According to r2SCAN+rVV10, an adsorbed silver cluster of 6 atoms on clean TiN(100) (adsorbed without reacting with the surface) (remark: this method missed its lab check; a larger cell may hold a lower, longer shape) has an energy of the heaped or upright form less the flat-lying form of 0.24 eV.